r2SCAN with spin–orbit coupling predicts that hole transport in Cu2ZnSiTe2Se2 (space group C2, #5) (remark: The undoped crystal's own electrons and holes change the coefficient by 10 μV/K or more up to 10¹⁸ per cm³ at 600 K and up to 10¹⁹ at 900 K, and the second set's often at heavier doping and lower temperature too. Those values, of which some even have their sign reversed, hang on the gap, and on giving electrons and holes the same relaxation time. r2SCAN usually makes a gap too narrow. HSE06 gives these bands a gap of 1.24 eV) has a thermopower at 900 K for a doping level of 1e+18 cm⁻³ of -2 uV/K, a thermopower at 900 K for a doping level of 1e+19 cm⁻³ of 455 uV/K, a thermopower at 900 K for a doping level of 1e+20 cm⁻³ of 298 uV/K and a thermopower at 900 K for a doping level of 1e+21 cm⁻³ of 145 uV/K.

r2SCAN with spin–orbit coupling predicts that hole transport in Li8TaNb7O24 (space group R3, #146) has a thermopower at 300 K for a doping level of 1e+18 cm⁻³ of 736 uV/K, a thermopower at 300 K for a doping level of 1e+19 cm⁻³ of 538 uV/K, a thermopower at 300 K for a doping level of 1e+20 cm⁻³ of 344 uV/K and a thermopower at 300 K for a doping level of 1e+21 cm⁻³ of 172 uV/K.

DFT (r2SCAN) predicts that the Se(3d) photoemission peak of CdI2-type ZrSe2 (reference: 2H-NbSe2, in space group 194) has a binding energy relative to the valence band maximum of 53.18 eV, a XPS chemical shift of 0.08 eV, a core-level binding energy shift due to initial-state effects of -0.42 eV and a final-state contribution to the CLS of 0.50 eV.

r2SCAN with spin–orbit coupling predicts that hole transport in Li4P4O8N4H4·4H2O (space group P-1, #2) (remark: The holes are so heavy that they may hop rather than move in bands, which the calculation assumes) has a thermopower at 300 K for a doping level of 1e+18 cm⁻³ of 749 uV/K, a thermopower at 300 K for a doping level of 1e+19 cm⁻³ of 550 uV/K, a thermopower at 300 K for a doping level of 1e+20 cm⁻³ of 350 uV/K and a thermopower at 300 K for a doping level of 1e+21 cm⁻³ of 139 uV/K.

DFT (r2SCAN) predicts that AlTaO4 (space group Pbcn, #60) has a main Raman peak position of 843 cm⁻¹, a percent of the area under the Raman spectrum due to the strongest band of 27, a scattering efficiency of the strongest Raman-active phonon of 170 ×10⁻⁹ per cm per sr, a Raman scattering efficiency dS/dΩ summed over all modes of 640 ×10⁻⁹ per cm per sr and an isotropic average of the electronic dielectric tensor of 4.49.

DFT (r2SCAN) gives La3MnFeS7 (space group P63, #173) (300 K) a lattice thermal conductivity along the a axis of 1.5 W/(m K), a lattice thermal conductivity κ_l in the b direction of 1.5 W/(m K) and a lattice part of the thermal conductivity along c of 2.0 W/(m K).

r2SCAN+rVV10 gives SrCa2BiN (space group P4/mmm, #123) a phonon contribution to the Helmholtz free energy (T = 50 K) of 32 meV per atom, a phonon contribution to the Helmholtz free energy (T = 100 K) of 28 meV per atom, a phonon contribution to the Helmholtz free energy (T = 200 K) of 7 meV per atom, a phonon contribution to the Helmholtz free energy (T = 298 K) of -23 meV per atom, a phonon contribution to the Helmholtz free energy (T = 600 K) of -160 meV per atom and a phonon contribution to the Helmholtz free energy (T = 1000 K) of -401 meV per atom.

DFT (r2SCAN) predicts that α-KHF2 (space group I4/mcm, #140) has a √⟨u_c²⟩ of K at 298 K of 0.128 Å, a √⟨u_⊥c²⟩ of K at 298 K of 0.140 Å, a √⟨u_c²⟩ of H at 298 K of 0.175 Å, a √⟨u_⊥c²⟩ of H at 298 K of 0.163 Å, a √⟨u_c²⟩ of F at 298 K of 0.176 Å and a √⟨u_⊥c²⟩ of F at 298 K of 0.137 Å.

DFT (r2SCAN) gives KNb3O8 (space group Cmcm, #63) (300 K) a cubic anharmonic force as a percentage of the harmonic force at classical thermal displacements of 14, a four-phonon percentage of the total scattering rate of heat-carrying phonons of 10 and a percent of lattice heat conduction due to interband phonon tunneling of 14.

r2SCAN+rVV10 predicts that 6R-PbI2 (300 K) has a cubic anharmonic force as a percentage of the harmonic force at classical thermal displacements of 29, a four-phonon percentage of the total scattering rate of heat-carrying phonons of 24 and a percent of lattice heat conduction due to interband phonon tunneling of 5.

DFT (r2SCAN) gives Cu6ZrWS8 (space group F-43m) a maximum longitudinal piezoelectric stress coefficient of 0.14 C m⁻², an effective d_33 along the optimum direction of 3.6 pC/N, a maximum shear piezoelectric coefficient d of 6.3 pC/N, a hydrostatic d coefficient magnitude of 0.0 pC/N, a piezoelectric voltage constant g_33 maximized over crystal orientation of 61.1 mV m/N and a square of the maximum thickness-mode electromechanical coupling factor of 0.5 %.

HSE06 with spin–orbit coupling predicts that conduction electrons in ZrTe5 (space group Cmcm, #63) has a thermopower at 600 K for a doping level of 1e+18 cm⁻³ of -94 uV/K, a thermopower at 600 K for a doping level of 1e+19 cm⁻³ of -174 uV/K, a thermopower at 600 K for a doping level of 1e+20 cm⁻³ of -203 uV/K and a thermopower at 600 K for a doping level of 1e+21 cm⁻³ of -81 uV/K.